Calculated properties

CrGeTe2 (space group Pnnm), +0.8% biaxial strain in the (001) plane; DFT-PBE; longest Ge bond length in the first coordination shell: 2.995 angstrom; strain perpendicular to the (001) plane: -0.749 %